First-principles data

Q: What does r2SCAN+rVV10 give for SnK5O3 (space group C2/m, No. 12)?
A: The net magnetic moment μ is 0.0 μB/atom.

Q: What does DFT-r2SCAN give for V5O12 (space group P-1, No. 2)?
A: The bulk modulus B_0 is 45 GPa.